Calculated properties

Experimentally, Mo2GaC (MAX phase, P63/mmc) has a band gap of 0 eV (a metal, no gap). With r2SCAN+D3(BJ)+SOC, we obtain for Mo2GaC (space group R3m) a calculated band gap of 0.00 eV. Calculations on rock-salt ScSe with r2SCAN+D3(BJ) yield a calculated band gap of 0.00 eV. With DFT-HSE06, we obtain for orthorhombic YLaO₃ a calculated band gap of 6.33 eV. With DFT (LDA), we obtain for a (010)-oriented film of PbS₂ (about 10 Å thick, with Sn for the outermost Pb) a calculated band gap of 0.38 eV. Calculations on the (010) surface of Cu2HgIn2S5 (space group Cm) (3.9 Å film) with DFT-r2SCAN yield a calculated band gap of 1.05 eV. Calculations on the (100) facet of YGeS (space group #139) (7.5 Å film) with DFT-PBEsol yield a calculated band gap of 0.00 eV. With r2SCAN0, we obtain for Ag₂RbCsSSe (space group #6) a calculated band gap of 3.50 eV. Calculations on a sheet of SnZnS2 (space group Cm) (2 layers) with r2SCAN+D3(BJ) yield a calculated band gap of 2.04 eV. Calculations on the (101) surface of TiAu2 (space group I4/mmm) (12.7 Å film) with DFT-HSE06 yield a calculated band gap of 0.00 eV. Calculations on the (11-20) surface of Ga5N2P2Sb (space group R3m) (5.5 Å film) with HISS+SOC yield a calculated band gap of 0.90 eV. Calculations on the (11-20) surface of Ru3CuAl2 (space group P-3m1) (4.2 Å film) with HISS yield a calculated band gap of 0.00 eV. With r2SCAN+D3(BJ), we obtain for the (010) surface of Ba2SnBi2 (space group Immm) (11.1 Å film) a calculated band gap of 0.00 eV. With DFT-PBEsol, we obtain for a (100)-oriented film of InNa₄Br₅ (about 14 Å thick ({310} on the underlying cubic axes), with Ag for the outermost Na) a calculated band gap of 1.19 eV. Calculations on Ga₄Cu (space group #152) with DFT-HSE06 yield a calculated band gap of 0.00 eV. Calculations on the (100) surface of KAu3Sn3 (space group Pmmn) (9.3 Å film) with HSE12s yield a calculated band gap of 0.00 eV. With DFT-PBEsol, we obtain for the (101̄0) facet of In₂V₄CN (space group #164) (5.2 Å film) a calculated band gap of 0.00 eV.